compound; system; theory; remark; CTL (+1/0) relative to the m-HfO₂ VBM [eV]
near-interface V_O–H defect in the m-HfO₂(001)/a-SiO₂ stack; 2.5 Å from interface 1 in m-HfO₂; HISS; "one site in one model; a metastable level in HSE06; a nearby site is lower; a lower state of another sort isn't counted; the same calculation in HSE06 missed its lab check"; 5.37